DFT results

1. Mg2Ba2As2O (C2/m): r²SCAN quadrupole coupling size (Mg) 6.75 MHz, highest NQR line (Mg) 1.90 MHz, field gradient Vzz (As) 1.55 ×10²¹ V/m², field gradient's asymmetry (As) 0.86, quadrupole coupling size (As) 11.6 MHz, highest NQR line (As) 6.50 MHz
2. LiFeVP2O8F2 (P1): r2SCAN+U field gradient Vzz (V) 3.42 ×10²¹ V/m², field gradient's asymmetry (V) 0.98, quadrupole coupling size (V) 4.30 MHz, highest NQR line (V) 0.826 MHz
3. Pd3TiMg2 (P4/mmm): r²SCAN quadrupole coupling size (Ti) 1.88 MHz, highest NQR line (Ti) 0.402 MHz
4. C26H24MnN6O2S2 (P-1): r2SCAN+rVV10 bulk over shear modulus 2.16, longitudinal sound speed 3.90 km/s, transverse sound speed 2.09 km/s, mean sound speed 2.33 km/s, Debye temperature 325 K, minimum lattice thermal conductivity 0.99 W/(m K)